compound; symmetry; functional; enthalpy of formation [eV per atom]; lab value
PbGe2O6; P-31m; HSEsol; -1.49; -
monoclinic K₂Mn₄S₅; C2/m, monoclinic; r2SCAN; -1.14; -
orthorhombic CsVN₂; Cmce, orthorhombic; r2SCAN; -0.94; -
triclinic NiFeS₁₅; P1, triclinic; PBE; -0.06; -
monoclinic Hf₃ZrO₈; Pm, monoclinic; r2SCAN; -3.68; -
orthorhombic CsAu₂As; Imma, orthorhombic; r2SCAN; -0.42; -
YCr2NbS6; R-3; r2SCAN+rVV10; -1.36; -
rock-salt NaCl; Fm-3m; PBE; -1.85; formation enthalpy = -410.9 kJ/mol (rock salt (B1), 298 K)
tetragonal LaAgSi; I4₁md, tetragonal; PBE; -0.52; -
tetragonal Sc₃Zr₂TiSi₄; P4̄n2, tetragonal; PBE; -0.78; -
BaEuBe2Si2; P-3m1; r2SCAN; -0.34; -
(H3O)Br·H2O; Cm; r2SCAN+rVV10; -0.93; -
rhombohedral Sc₃Ir₉B₄; R3̄m, rhombohedral; PBE; -0.53; -
rhombohedral Tl₂Ge(BO₃)₂; R3̄, rhombohedral; r2SCAN+rVV10; -1.95; -
orthorhombic CsCoCrF₆; Imma, orthorhombic; r2SCAN+U; -2.89; -
orthorhombic Cs₂SiAs₂; Ibam, orthorhombic; r2SCAN+rVV10; -0.63; -